DFT results

Task: estimate the r2SCANh result for Mg$_{16}$S$_{15}$Br [#217].
Answer: net magnetic moment 0.0 μB/atom

Task: estimate the r2SCAN+rVV10 result for the La$_3$SrTe$_4$ (201) surface [#65].
Answer: work function 2.8 eV

Task: estimate the DFT (r2SCAN) result for Ga$_3$SiCN$_3$ [#31].
Answer: density 5.45 g/cm³, energy above competing phases 77 meV/atom and cohesive energy 4.95 eV/atom

Q: What does DFT (r2SCAN) give for Ca8Y7Bi8AlSe32 [Cm]?
A: The volume is 29 Å³/atom.

Task: estimate the DFT (r2SCAN) result for GaIn$_2$Cu$_3$Se$_6$ [#5].
Answer: shear modulus 26 GPa and Young's modulus 68 GPa

Task: estimate the band alignment in G0W0 (on r2SCAN's bands) result for the (100) surface of BeSO4 [I-4].
Answer: ionisation energy by G0W0 at the most stable face 12.15 eV and electron affinity by G0W0 at the most stable face 0.98 eV

Q: What does RPBE give for Th$_4$Si$_3$S [#139]?
A: The adsorption energy of N by RPBE is -1.19 eV.

Q: What does hybrid DFT (HSE06) give for YBi15O24 [Pm]?
A: The complexity factor of the electrons in HSE06 is 1, the electron mass in HSE06, in the lightest direction is 0.33 mₑ, the electron mass in HSE06, in the heaviest direction is 0.45 mₑ, the least vertical distance from the electrons' band to the next, near its edge, in HSE06 is 0.48 eV, the assured complexity factor of the electrons in HSE06 is 1 and the assured density-of-states mass of the electrons in HSE06 is 0.37 mₑ.